Computed values

bcc molybdenum (at 3 GPa) was studied in GGA-PBE, where its lattice constant a equals 3.151 Å, its density equals 10.19 g/cm³, its mean distance to the nearest neighbour equals 2.729 Å, its shortest distance from Mo to its first shell of neighbours equals 2.729 Å, its longest distance from Mo to its first shell of neighbours equals 2.729 Å and its change in volume equals -1.118 %. In experiments on Mo (Im-3m) at ambient pressure, the density is 10.3 g/cm³ (drawn). In experiments on Mo (bcc, Im-3m) at ambient pressure, a = 3.147 Å (powder, 298 K, filings annealed 1000 C for 3 h).